sinoite (Si2N2O), hydrogen in an interstitial position paired with a silicon-site vacancy; r²SCAN (remark: v_Si(-3) may not be converged; v_Si can rearrange into a lower defect); complex binding energy for V_Si (q = -3) + H_i (q = +1) → (V_Si–H_i) (q = -2) (energy released on pairing) 4.16 eV
ordered Ga0.5Al0.5Sb in I-42d, antisite antimony on the gallium sublattice; HSE; trap level Et − Ev (2+/+) 0.45 eV; trap depth Ec − Et (2+/+) 0.97 eV; trap level Et − Ev (+/0) 0.84 eV; trap depth Ec − Et (+/0) 0.58 eV
bromellite (BeO), sulfur incorporated on the oxygen sublattice; r²SCAN with HSE06 band edges (remark: further charges may be stable); ZPL of the conduction-band-to-defect transition (initial charge state +1) 7.79 eV; Franck-Condon shift dFC for capture of an electron by a center of charge +1 1.50 eV; avg. phonon energy (e⁻ capture at q = +1) 94 meV; lower bound on the electron–phonon coupling strength (Huang–Rhys S) for electron capture at defect charge +1 15.9; classical electron capture barrier for charge state +1 6.58 eV; luminescence peak if a centre of charge +1 captures an electron radiatively 6.29 eV
β-Ga2O3 in C2/m, sulfur incorporated on the oxygen sublattice paired with beryllium incorporated on the gallium sublattice; HSE; spin magnetic moment in the +3 charge state 0 μB; spin magnetic moment in the +1 charge state 0 μB; spin magnetic moment in the -1 charge state 0 μB